DFT results

At the r2SCAN level, Zr4InGe (P4/mcc, tetragonal) shows an ε2 at 3 eV excluding the intraband (Drude) term of 11 and an ε2 at 5 eV excluding the intraband (Drude) term of 10. According to r2SCAN, Zr5Sn2Si2 (Cmce, orthorhombic) has a shortest Si–Si distance of 2.52 Å, a dNN(Zr–Si) of 2.75 Å and a dNN(Zr–Sn) of 2.93 Å. According to r2SCAN+U, CsTlPuCl6 (Cc, monoclinic) has a Cs 5p PDOS per atom integrated over occupied states of 6.0, a centroid of the occupied Cs 5p PDOS (E_VBM = 0) of -6.13 eV, a Tl 6s PDOS per atom integrated over occupied states of 1.9, a centroid of the occupied Tl 6s PDOS (E_VBM = 0) of -2.87 eV, a Tl 6p PDOS per atom integrated over occupied states of 0.6 and a Pu 6d PDOS per atom integrated over occupied states of 2.3. At the r2SCAN level, the 151Eu Mössbauer effect in Rb2EuF6 (P-3m1, trigonal) shows a Eu IS vs. EuF3 of 10.5 mm/s.